| Compound | Symmetry | Method | Shear modulus [GPa] | Young's modulus [GPa] | Poisson ratio | Density [g/cm³] | Hydrostatic bulk modulus [GPa] | Universal anisotropy index |
|---|---|---|---|---|---|---|---|---|
| Li2CdGeO4 | Pmn21 | r2SCAN | 37.2 | 97.2 | 0.31 | 4.70 | 78.2 | 0.44 |